Q: What does r2SCAN+rVV10 give for the reaction O-H* + HfCl4 → O-HfCl3* + HCl at a full inhibitor layer of (dimethylamino)dimethyl(3,3,3-trifluoropropyl)silane (bound by SiMe2(C2H4CF3)(NMe2) + H* → SiC5H10F3* + C2H7N; 2.1 per nm²), less one molecule per cell, on amorphous SiO$_{2}$ surface with an OH density of 4.1 nm⁻² (lateral cell area: 1.45 nm²) (remark: one patch of a glass that a learned potential made; the slab has a lower form)?
A: The partial charge of the reacting O atom at the transition state from Bader analysis is -1.47 e, the partial charge of the reacting H atom at the transition state from Bader analysis is 0.48 e, the partial charge of the reacting Hf atom at the transition state from Bader analysis is 2.48 e and the partial charge of the reacting Cl atom at the transition state from Bader analysis is -0.52 e.

Task: estimate the rev-vdW-DF2//r2SCAN+rVV10 result for (ethylcyclopentadienyl)(pyrrolyl)ruthenium adsorbed on bare TiN(100) (1.16 nm² cell) (remark: not checked against measurements; a lower, reacted state exists).
Answer: E$_{ads}$ of the molecule (negative = bound) -1.42 eV

Task: estimate the optB88-vdW//r2SCAN+rVV10 result for the reaction MoO2Cl2 → MoO2Cl* + Cl* at a full inhibitor layer of butanethiol (bound by BuSH → C4H9S* + ½ H2; 6.1 per nm²) on bare (110) face of tungsten (lateral cell area: 1.48 nm²) (remark: not checked against measurements; the inhibitors move aside, over an unknown barrier).
Answer: ΔE, separated reactants → adsorbed products -0.45 eV

Q: What does transition-state theory on r2SCAN+rVV10 give for H2O adsorbed on a full inhibitor layer of trimethoxy(phenyl)silane (bound by SiPh(OMe)3 + H* → SiC8H11O2* + CH4O; 2.5 per nm²) on amorphous HfO2 with 6.7 OH per nm² (1.19 nm² cell) (remark: this method missed its lab check on layers' densities and losses; one patch of a glass that a learned potential made)?
A: The Arrhenius desorption activation energy of the intact molecule at 250 °C is 0.69 eV, the log10 of the attempt frequency for molecular desorption in s⁻¹ at 250 °C is 16.5, the log10 of the rate constant for non-dissociative desorption in s⁻¹ at 150 °C is 8.2, the log10 of the rate constant for non-dissociative desorption in s⁻¹ at 250 °C is 9.8, the log10 of the rate constant for non-dissociative desorption in s⁻¹ at 350 °C is 10.9 and the log10 of the rate constant for non-dissociative desorption in s⁻¹ at 450 °C is 11.6.

Q: What does optB88-vdW//r2SCAN+rVV10 give for an inhibitor layer of (tert-butyl)(dimethylamino)dimethylsilane (bound by SiMe2(tBu)(NMe2) → SiC8H20N* + ½ H2) on bare Ru(0001) (1.57 nm² cell) (remark: r2SCAN+rVV10 missed its lab check on layers' densities and losses)?
A: The number of molecules per unit area at saturation (until sites run out or further molecules gain over 1.1 eV less than the first) is 1.9 molecules per nm².

Task: estimate the optB88-vdW//r2SCAN+rVV10 result for HfCl4 adsorbed on a full inhibitor layer of aniline (bound by aniline → C6H6N* + ½ H2; 3.7 per nm²) on bare (110) face of copper (lateral cell area: 1.08 nm²) (remark: not checked against measurements).
Answer: E$_{ads}$ of the molecule (negative = bound) -0.67 eV